tetragonal In2S3 by r2SCAN+rVV10 → energy of formation -0.8 eV per atom [experiment: formation enthalpy -85 kcal/mol (298 K)]
La6In2C (space group Fm-3m) by DFT-r2SCAN → energy of formation -0.4 eV per atom